compound, symmetry, method, remark, result
orthorhombic La3Pt4In4, Immm, r²SCAN, -, unscreened plasma energy of free electrons 3.41 eV; least unscreened plasma energy over polarisations 2.75 eV; lowest plasmon 12.25 eV; sunlight absorbed by an opaque piece 43 %; daylight through a 10 nm film 29 %; width of hyperbolic range 0.00 eV
YCo4Si, P-6m2, r²SCAN, -, nearest neighbours (Co–Co) 2.38 Å; nearest neighbours (Co–Si) 2.38 Å; nearest neighbours (Y–Co) 2.91 Å
monoclinic Rb3Ag2UCl9, C2/m, HSE, -, computed least direct gap 2.19 eV
tetragonal Fe3NiAl4, P4/mmm, r²SCAN, -, permittivity at 633 nm (ε1) -2.1; permittivity at 633 nm (ε2) 21
La2FeZn2Ge4, I4/mmm, r²SCAN, "metallic, and in good metals electrons carry most of the heat", bulk over shear modulus 1.85; longitudinal sound speed 4.39 km/s; transverse sound speed 2.46 km/s; mean sound speed 2.74 km/s; Debye temperature 301 K; minimum lattice thermal conductivity 0.71 W/(m K)
triclinic C18H12ClN5, P-1, r²SCAN+rVV10, -, energy above hull 285 meV/atom; cohesive energy 5.28 eV/atom; density 1.49 g/cm³
rhombohedral Na2Co3Cl8, R-3m, r²SCAN+U, -, hole mass (in the ab plane) 2.1 m_e
CaRuIn5, P4/mmm, r²SCAN, -, mean Bader basin volume (Ca) 14.1 Å³; mean Bader basin volume (Ru) 22.1 Å³; mean Bader basin volume (In) 25.4 Å³
orthorhombic SmFeC2, Amm2, r²SCAN, -, mean Bader basin volume (Sm) 16.9 Å³; mean Bader basin volume (Fe) 12.7 Å³; mean Bader basin volume (C) 11.4 Å³
YPd3Ga2, P63/mmc, r²SCAN, -, reflectance (450 nm) 38 %; reflectance (550 nm) 41 %; reflectance (633 nm) 55 %; reflectance (650 nm) 58 %
B2P2N2Br4Cl6, Cmce, r²SCAN + SOC, -, r2SCAN gap with the coupling 3.51 eV
orthorhombic Na2SiN2, Ibam, r²SCAN shifted to the HSE06 gap, -, onset of direct absorption at 1 per μm 4.70 eV; computed onset above band gap 1.12 eV; onset of direct absorption at 10 per μm 5.55 eV; direct absorption at 589 nm 0.00 per μm; efficiency of an ideal solar cell 0.5 μm thick by direct absorption 0.0 %